Computed values

Formula & Space group & System & Theory & Remark & Result \\
\hline
bixbyite yttria & - & substitutional germanium on the yttrium site adjacent to a vacancy on the oxygen sublattice (Ge_{Y}–V_{O}), Y site (6 × O, 2.25–2.33 Å), q = -1 & r2SCAN & - & Bader atomic charge at a single Y site (distance to defect centre: 4.2 Å) 2.20 e; Bader atomic charge at a single O site (distance to defect centre: 4.6 Å) -1.48 e; Bader atomic charge at a single Y site (distance to defect centre: 5.1 Å) 2.19 e; Bader atomic charge at a single O site (distance to defect centre: 5.7 Å) -1.46 e \\
substitutional Y on the Ru site in amorphous Ru70Ta30 & - & mean across local environments, one per site & r2SCAN & a learned potential made the glass & net Bader charge of Y 1.49 e; QTAIM atomic volume of Y 13.0 Å^3; atomic magnetic moment of Y 0 μB; d_NN of Y 2.66 angstrom \\
TaC (tantalum monocarbide) & Fm-3m & yttrium diffusion via vacancies, on the Ta sublattice, in a pair with one Ta vacancy & r2SCAN & - & Bader atomic charge of yttrium in the transition-state configuration 1.76 e; m_Y at the TS 0 μB; relaxation volume ΔV_rel at the transition state 13.4 Å^3; d_min(Y-C) at the TS 2.29 angstrom \\
interstitial Y in amorphous AlN & - & for q = +3, averaged over cells with only the lowest-energy site of each counted & r2SCAN & a learned potential made the glass & net Bader charge of Y 2.06 e; N↑ − N↓ 0.0 μB \\
α-cristobalite SiO2(101) surface with 4.9 single silanol groups per nm² & - & Y atom (bonded to 15 C, and to O of the surface) of intact adsorbed Y(EtCp)3, θ = 0.61 nm⁻² & r2SCAN on r2SCAN+rVV10 geometries & - & atoms-in-molecules (AIM) charge on Y in the ground state 1.98 e; Bader charge of Y with the core hole (hole charge included) 2.03 e; screening electrons gained by the adsorbate with the core hole (Bader count, which overstates charge transfer) 0.09 \\
zircon-type ZrSiO4 & - & substitutional yttrium on the zirconium site adjacent to a vacancy on the oxygen sublattice (Y_{Zr}–V_{O}), charge -1, atom: Y with 7 O at 2.23 to 2.39 Å, part of the defect & r2SCAN & the vacancy's electrons may be shared out unevenly & QTAIM atomic charge of Y in the ground state 2.25 e \\
RuTi & Pm-3m & yttrium diffusion via vacancies, starting from Y_Ru + V_Ru, lowest-energy pair with Y moved to the Ti site & r2SCAN & a structure wasn't relaxed in its final electronic state & Bader atomic charge of yttrium in the transition-state configuration 1.36 e; m_Y at the TS 0.09 μB; relaxation volume ΔV_rel at the transition state 15.8 Å^3; d_min(Y-Ru) at the TS 2.52 angstrom; d_min(Y-Ti) at the TS 2.81 angstrom \\